At the r²SCAN level, orthorhombic ScNiCu2 (space group Pmmn) shows a mean energy of a set of vacancies of 1.27 eV.
At the r²SCAN level, monoclinic K2La2Zr3O10 (space group P2_1/c) shows a bulk modulus of 104 GPa.
At the RPBE level, InSb2Te4 (space group R-3m) (remark: on (0001)) shows a double layer's capacitance in RPBE of 13.3 μF/cm² and a potential of zero charge in RPBE of -0.28 V.
At the r²SCAN level, monoclinic CaCdSi2P4 (space group Pc) shows a volume of 22.2 Å³/atom.
According to r2SCAN+rVV10, the (031) surface of orthorhombic bismuth oxysulfide (space group Pnnm) has a surface energy of 0.69 J/m2.
According to r²SCAN, Ta5AlC6 (space group C2/m) has a density of 12.79 g/cm³, an energy above competing phases of 45 meV/atom, a cohesive energy of 7.98 eV/atom and a states at Fermi level of 0.24 per eV per atom.
According to r2SCAN+rVV10, monoclinic LiZnBeAlSe4 (space group Pc) has a formation energy of -1.05 eV/atom.
At the r²SCAN level, the (133) surface of orthorhombic dimanganese boride shows a surface energy of 2.54 J/m2.